Q: What does HSE06 give for a La-on-Zr substitution adjacent to a Ga-on-Zr substitution in monoclinic ZrO₂ (charge -1, spin 1/2, about C1 symmetry, nucleus: Zr with 7 O at 2.02 to 2.34 Å, 2.14 Å from the atom with the most spin) (remark: this charge is never the stable one; the isotropic part is numerically unsure by about 3 MHz; the isotropic part lacks core polarization)?
A: The smallest-magnitude principal value of the ⁹¹Zr hyperfine tensor is 1.12 MHz, the intermediate-magnitude principal value of the ⁹¹Zr hyperfine tensor is 4.26 MHz and the largest-magnitude principal value of the ⁹¹Zr hyperfine tensor is 4.73 MHz.